compound	system	theory	remark	result
indium gallium zinc oxide (InGaZnO4)	recoiling O atom, layered, Ga/Zn-ordered structure, axes b < a < c, bonded to 2 Ga and 2 Zn, 182-atom cell at 0 K, kicked about 3° off the line of one of its bonds, towards that neighbour, 3° from pointing at a bonded neighbour, 82° from the c axis, on a line that passes 0.1 Å from the Ga atom 1.9 Å ahead	r²SCAN molecular dynamics	may be off, as a trajectory didn't conserve energy well	maximum kinetic energy of any atom other than the PKA at a recoil energy of 32.6 eV 16.4 eV; maximum kinetic energy of any atom other than the PKA at a recoil energy of 35.7 eV 18.2 eV
disilicon dinitride oxide (Si2N2O)	recoiling Si atom, sinoite structure, c < b < a, PKA bonded to 3 N and 1 O, 200-atom cell, 0 K, recoil along [0.4 -1 0.14], 32° from the nearest bond direction, impact parameter 0.5 Å to the Si atom 3.0 Å ahead	r²SCAN molecular dynamics	-	maximum kinetic energy of any atom other than the PKA at a recoil energy of 42.8 eV 9.1 eV; maximum kinetic energy of any atom other than the PKA at a recoil energy of 51.4 eV 10.3 eV; maximum kinetic energy of any atom other than the PKA at a recoil energy of 56.3 eV 10.9 eV; maximum kinetic energy of any atom other than the PKA at a recoil energy of 61.6 eV 11.7 eV